Simulation summary

According to optB88-vdW, the (100) surface of TaWN2 in Imm2 (5.8 Å film) (remark: doubtful: it includes the strain energy of another functional's geometry) has a surface energy σ of 2.67 J/m^2. According to MS2, Zn substituting for Cu in CuCr2Se4 in I41/amd (1 in 4) (remark: doubtful: it includes the strain energy of another functional's geometry) has a substitution energy of -0.99 eV. At the HSE06 hybrid DFT level, GeSb$_2$SeTe$_3$ in No. 160 (remark: doubtful: the k-points may have missed a band edge, or a crossing of bands) shows a theoretical direct band gap of 0.337 eV. According to AM05, La4SeSO12 in C2, #5 (remark: doubtful: it includes the strain energy of another functional's geometry) has a heat of formation of -2.47 eV atom⁻¹. At the r2SCAN meta-GGA level, Se substituting for S in NbSnS2 in P63/mmc (1 in 16) shows a substitution energy of 0.55 eV. At the GGA-PBE level, Ga substituting for Ti in TiSi2O6 in C222 (1 in 4) shows a lattice parameter a of 5.174 Å, a b of 9.484 Å, a unit-cell edge length c of 5.853 Å, a ⟨d⟩ from the doped site to its 4 NNs of 1.832 Å and a lattice volume change on a per-atom basis of -0.218 %. According to r2SCAN meta-GGA, In$_5$AlAs$_2$Sb$_4$ in No. 6 has a mean nearest-neighbour (NN) distance of arsenic for a coordination number of 4 of 2.671 Å. According to r2SCAN meta-GGA, a (110) slab of ordered Ga$_{0.5}$Al$_{0.5}$N (about 8 Å thick ({100} on the underlying cubic axes)) has a theoretical direct band gap of 2.261 eV. According to r2SCAN meta-GGA, a Sn atom occupying an Al lattice site ($\mathrm{Sn_{Al}}$) (10-fold site) in RuCuAl$_4$ in No. 166 (1 in 16) (remark: doubtful: it includes the strain energy of another functional's geometry) has a substitution energy of 0.51 eV. At the GGA-PBE level, a neutral Y vacancy in LaYSi in I4/mmm (30-atom cell) shows an electronic density of states near the Fermi level (within about 0.4 eV) of 0.953 states/eV per atom. At the DFT-LDA level, a sheet of Ga2TeS (remark: doubtful) shows an E$_{vac}$ − E$_{VBM}$ of 4.91 eV. At the r2SCAN meta-GGA level, a (110)-oriented surface of rock salt barium monoselenide in No. 225 (14.1 Å film) shows a theoretical VBM–CBM gap of 2.08 eV. Measurements on bulk BaSe (Fm-3m) find a band gap of 3.7 eV. According to r2SCAN meta-GGA, CdMn3Te4 in P-3m1 (remark: not the ground state) has a magnetization M of 1.82 Bohr magnetons per atom. At the r2SCAN+D3(BJ) level, a C atom occupying a P lattice site ($\mathrm{C_{P}}$) in PtPBr in No. 156 (1 in 9) shows a lattice parameter a of 3.470 Å, a unit-cell edge length c of 6.145 Å, a ⟨d⟩ from the doped site to its 3 NNs of 2.026 Å and a lattice volume change on a per-atom basis of -2.119 %. According to GGA-PBEsol, a (111)-oriented surface of L12 TiPd$_3$ (4.5 Å film) has an electronic density of states near the Fermi level (within about 0.2 eV) of 0.917 states/eV per atom. According to GGA-PBE, the (11-20) surface of Ba2PCl in R-3m (9.2 Å film) (remark: doubtful: it includes the strain energy of another functional's geometry) has a surface energy σ of 0.63 J/m^2. At the GGA-PBEsol level, a (11$\bar{2}$0)-oriented surface of potassium hexafluorobromate(V) (KBrF$_6$) in No. 148 (11.3 Å film) shows an electron affinity χ of 4.84 eV. According to GGA-PBEsol, a neutral Te-site vacancy ($\mathrm{V_{Te}}$) (3-fold site) in AuBiTe$_4$ in No. 10 (24-atom cell, from the pure elements) has a defect formation enthalpy ΔH$_f$ of 0.86 eV. According to revPBE+D3(BJ), Na$_4$Bi$_3$SbSe$_8$ in No. 166 (remark: doubtful: it includes the strain energy of another functional's geometry) has an energy of mixing ΔE$_{mix}$ (reference states: NaBiSe$_2$ and NaSbSe$_2$, both in space group Fd$\bar{3}$m) of 0.699 meV/atom. At the optB86b-vdW level, FeCoPdNi in No. 47 shows an electronic density of states near the Fermi level (within about 0.4 eV) of 0.843 states/eV per atom, a spin polarisation in the vicinity of the Fermi level of -54.52 % and a highest spin magnetic moment among all atomic sites of 2.850 μB. At the DFT-LDA level, a neutral Ti-site vacancy ($\mathrm{V_{Ti}}$) in TiTaSi$_4$ in No. 22 (36-atom cell, from the pure elements) (remark: doubtful: it includes the strain energy of another functional's geometry) shows a defect formation enthalpy ΔH$_f$ of 4.07 eV. At the GGA-PBEsol level, a (001) slab of cobaltous oxide (CoO) (about 12 Å thick) (remark: not the ground state) shows an E$_{vac}$ − E$_F$ of 4.41 eV. According to GGA-PBEsol, the (100) surface of SrPd2As2 in I4/mmm (4.4 Å film) has an electronic density of states near the Fermi level (within about 0.2 eV) of 0.420 states/eV per atom. According to GGA-PBE, a neutral Ge-on-C antisite ($\mathrm{Ge_{C}}$) (site 1 of 3) in GeSi$_8$C$_3$ in No. 8 (36-atom cell) has an electronic density of states near the Fermi level (within about 0.4 eV) of 0.105 states/eV per atom. According to r2SCAN meta-GGA, a (110)-oriented surface of ordered MgS$_{0.5}$Se$_{0.5}$ in No. 123 (8.0 Å film) has a theoretical VBM–CBM gap of 2.95 eV. At the r2SCAN+D4 level, a sheet of InGaSe2 in P-3m1 (2 layers) shows an electron affinity χ of 4.22 eV. According to vdW-DF-cx, YNi$_5$ in No. 191 has a theoretical VBM–CBM gap of 0.00 eV. In experiments on it, the band gap is 0 eV (Haucke compound, a metal, no gap). At the PET-OMat-S+D3(BJ) (machine-learned potential) level, ordered BiScS$_{1.5}$Te$_{1.5}$ in No. 8 shows a Hill shear modulus of 23.99 GPa, an E$_{Hill}$ of 59.10 GPa and a highest Γ-point phonon frequency of the simulation cell of 275.4 cm⁻¹. According to GGA-PBEsol, ordered Hf$_{0.5}$Zr$_{0.5}$N in No. 59 has a volume per atom of 11.6 A^3/atom. At the GGA-PBEsol level, a neutral Mn-site vacancy ($\mathrm{V_{Mn}}$) (next to 4 I and 2 Se) in MnSbSe$_2$I in No. 12 (30-atom cell) shows a total spin moment per cell of 23 μB and a highest spin magnetic moment among all atomic sites of 4.022 μB. According to PBE+D4, a (100)-oriented surface of calcium pernitride (CaN$_2$) in No. 139 (10.6 Å film) has an E$_{vac}$ − E$_F$ of 2.54 eV. According to PW91, a neutral N-site vacancy ($\mathrm{V_{N}}$) (site 1 of 4) in AlB$_5$N$_6$ in No. 146 (48-atom cell) has a theoretical largest gap near E$_F$ of 2.211 eV and a theoretical highest occupied to lowest unoccupied eigenvalue gap of 0.284 eV.